First-principles data

SrBi3 [Pm-3m, #221] / PBEsol / free-carrier plasma energy averaged over all directions: 6.583 eV / orientation-averaged ρλ product: 12.58 10⁻¹⁶ Ω m²
L12 PdCu3 [Pm-3m] / PBEsol / free-carrier plasma energy averaged over all directions: 7.006 eV / orientation-averaged ρλ product: 7.978 10⁻¹⁶ Ω m² / isotropic Poisson ratio (VRH): 0.351 / v_L (polycrystal): 5.014 km s⁻¹ / speed of sound (shear waves, polycrystal): 2.404 km s⁻¹ / Debye temperature from elastic wave velocities: 349.3 K [experiment: PdCu3 (Fm-3m): Debye temperature = 323 K (calorimetric, disordered)]